- MgFeO2 in C2/m: PBEsol (remark: not the ground state) largest spin moment on one atom 3.488 μB
- Sr2TiMnO6 in P4/mmm, tetragonal, P4/mmm configuration, 67% heteroatomic pairs: LDA largest spin moment on one atom 2.498 μB, energy relative to the Fm-3m order 16.16 meV/atom
- GdYPt2Sb2 in R3m, rhombohedral: PBEsol largest spin moment on one atom 6.818 μB
- Ba5Co2BiO10 in Cm, monoclinic: r²SCAN largest spin moment on one atom 2.810 μB